Calculated properties

Q: What does transition-state theory on HSE06-D3(BJ)//r2SCAN+rVV10 with a ωB97M-V cluster correction give for the etch step (*O)SiF3 + HF(g) + H2O(g) → *OH + H2O(g) + SiF4(g) (HF breaking the last Si-O back bond, with H2O as the proton's relay; once the site has reacted with 1 HF) on amorphous SiO<sub>2</sub> with 4.1 × 10¹⁴ F atoms/cm² (Si site, reactant r(Si-F) = 1.56, 1.57, 1.57 Å and r(Si-O) = 1.61 Å, rupture of the 1.61 Å bond, A<sub>cell</sub> = 1.45 nm²) (remark: r2SCAN+rVV10 missed its lab check on barriers; one patch of a glass that a learned potential made; one site of one small amorphous model; the products lie above the transition state; the saddle may be that of another motion; the surface is metastable, as it has a lower form)?
A: The log10 of the rate constant of crossing the barrier in s⁻¹ (from the adsorbed state, 25 °C) is 2.4, the log10 of the rate constant of crossing the barrier in s⁻¹ (from the adsorbed state, 250 °C) is 6.2 and the log10 of the rate constant of crossing the barrier in s⁻¹ (from the adsorbed state, 600 °C) is 8.2.

Task: estimate the HSE06 on r2SCAN geometries result for an O atom (bonded to 3 In; 2.44 Å from the defect) at interstitial H (charge +1; as a hydroxyl; nearest metals Ga at 2.4 Å, In at 2.6 Å, In at 2.7 Å, In at 3.4 Å and In at 3.6 Å) in amorphous In-Ga-O with In:Ga = 3:1 (remark: such values missed their lab check; a learned potential made the glass).
Answer: quadrupole coupling C_Q of ¹⁷O 4.72 MHz

Task: estimate the ωB97M-V/SMD//B3LYP-D4 result for the aqueous cleavage of the Si-Si bond of SiH(OSiH3)(SiH3)-SiH3 (a cluster model of silicon's native oxide) by water (helped by NH3) (associative pathway, 3 additional explicit waters, etchant concentration 1 mol/L) (remark: this method missed its lab check).
Answer: Gibbs energy of the reactant complex relative to the separated reactants (25 °C) 34.3 kJ/mol, Gibbs energy of the first transition state relative to the separated reactants (Si-O forms and H transfer, 25 °C) 44.3 kJ/mol, Gibbs energy of the first intermediate relative to the separated reactants (adduct, 25 °C) 40.7 kJ/mol, Gibbs energy of the second transition state relative to the separated reactants (Si-Si breaks, 25 °C) 51.9 kJ/mol, Gibbs energy of the second intermediate relative to the separated reactants (with the bond broken and a new group on the center, 25 °C) 39.6 kJ/mol and Gibbs energy of the third transition state relative to the separated reactants (H transfer, 25 °C) 42.9 kJ/mol

Q: What does r2SCAN meta-GGA give for Si_Al at the As core of the 30° Shockley partial dislocation in aluminum arsenide AlAs (F-43m, #216) (Burgers vector 1/6⟨112⟩, line along ⟨110⟩, glide plane (111), core structure: glide set, with its core atoms paired along the line, one defect per 16.1 Å of line) (remark: not checked against measurements; includes the potential of a charged line, which depends on the cell)?
A: The transition level above the bulk valence band (+1/-1, at the core) is 0.76 eV.

Task: estimate the HSE06 ΔSCF on r2SCAN+rVV10 geometries result for an I atom (bonded to 2 Zn of the surface) of reacted SiH2I2 (split into H2ISi (on O and Zn) and I (on Zn)) on bare wurtzite ZnO(10-10) surface (adsorbed at an areal density of 0.75/nm²) (remark: its lab check passed, but had no case like this; other products may be lower).
Answer: core-level I 3d5/2 binding energy (from the vacuum level of the adsorbate-free surface, calibrated to one measured line) 624.95 eV

Q: What does RPBE on r2SCAN+rVV10 geometries give for a shorted capacitor of monoclinic (P21/c) ZrO2 (001) between Ni(001) electrodes (8 cation planes, same lattice as the polar phase, twofold axis a lying along the polar phase's long axis, fcc Ni electrodes strained onto the film, abrupt monodomain) (remark: not checked against measurements)?
A: The out-of-plane electric field in the film (magnitude) is 0.0 MV/cm.

Task: estimate the DD-r2SCAN result for Li on a lattice site (Li<sub>C</sub>) in C (Fd-3m, #227) (spin-polarized, total moment 1 μB at charge state -2 and 0 μB at charge state -3) (remark: an unsure charge correction; such values missed their lab check).
Answer: vertical emission energy if radiative (electron capture at charge -2) 0.92 eV, vertical photoionization energy (electron release from charge -3) 1.33 eV, vertical emission energy if radiative (hole capture at charge -3) 4.26 eV and vertical photoionization energy (hole release from charge -2) 4.66 eV

Task: estimate the r2SCAN meta-GGA result for Ag substituting for C (Ag<sub>C</sub>) in Ti<sub>3</sub>SiC<sub>2</sub> (P6<sub>3</sub>/mmc, #194) (remark: not checked against measurements).
Answer: solution energy (against bulk Ag and diamond) 6.62 eV

Q: What does HSE06-D3(BJ)//r2SCAN+rVV10 give for the reaction AsH2* → AsH* + H* (decomposition of an adsorbed fragment; the group's H moves to a surface Ge atom that is two bonds from its site, and its As atom bonds to a surface Ge atom that is two bonds from its site) at the two atoms of one dimer (Ge-AsH2 and Ge-H) on otherwise clean Si(001)-2×1, with its top layer of Ge (2.36 nm² cell) (remark: not checked against measurements; a bare dimer is flat rather than buckled in some state)?
A: The reaction energy (to the product, at the best site found) is -0.31 eV.

Task: estimate the HISS result for an O vacancy near the SiO<sub>2</sub> interface on the polar faces of 4H-SiC (model 3) (a-SiO<sub>2</sub>, 2.7 Å from interface 1 with the Si-terminated (0001) face of 4H-SiC, 2-Si-bonded site) (remark: one site in one model; a metastable level in HSE06; the same calculation in HSE06 missed its lab check).
Answer: transition level above valence band of 4H-SiC (+2/+1) 1.49 eV and transition level above valence band of 4H-SiC (+1/0) 0.46 eV

Q: What does r2SCAN meta-GGA give for an extra Li atom in amorphous GeS2 (Fermi level at mid-gap) (remark: not checked against measurements; a learned potential made the glass; the cell was lower at charge 0, which isn't counted; the guest binds to a flaw of the glass in some cells)?
A: The most stable charge state is 1 e.

Q: What does r2SCAN meta-GGA give for Bi substituting for N (Bi<sub>N</sub>) in tungsten nitride W<sub>2</sub>N (I4<sub>1</sub>/amd, #141) (remark: not checked against measurements; the host's order may not be its lowest; the ideal crystal is unstable in this method)?
A: The solution energy (against bulk Bi and N2) is 12.30 eV.